DFT results

an O dangling bond (backed by one Ge) with added H near the interface of GeO2 on Ge(001) (5.0 Å into the amorphous GeO2 from interface 2) was studied in r2SCAN (remark: one site in one model; a lower structure may be missing; not checked against measurements), where its H passivation (binding) energy vs. interstitial H at 5.0 Å depth in amorphous GeO₂, EF − EV = 0 in Ge, positive if bound equals 2.79 eV, its binding energy of H relative to an interstitial H 5.0 Å into the amorphous GeO₂, EF at midgap of Ge (positive = bound) equals 2.79 eV and its binding energy of H relative to an interstitial H 5.0 Å into the amorphous GeO₂, EF at the conduction-band minimum of Ge (positive = bound) equals 2.74 eV.